compound  space group  case  method  remark  result
Ba2IrPtSe6  #225  at 6 GPa  GGA-PBEsol  -  average volume per atom 23 A^3/atom
CaSb  #194  +3% biaxial strain in the (0001) plane  LAK  doubtful: the k-mesh, or the interpolation on it, may be too coarse  average volume per atom 35 A^3/atom
Hf2N (dihafnium nitride)  #141  +2.4% uniaxial strain along [110], other dimensions held  r²SCAN  -  mean nearest-neighbour (NN) spacing 2.208 Å; shortest bond length from Hf to its first coordination sphere 2.208 Å; maximum first-shell Hf–neighbour separation r_max 2.254 Å
Cd2Fe3Ga  #123  -  GGA-PBEsol  -  average volume per atom 14 A^3/atom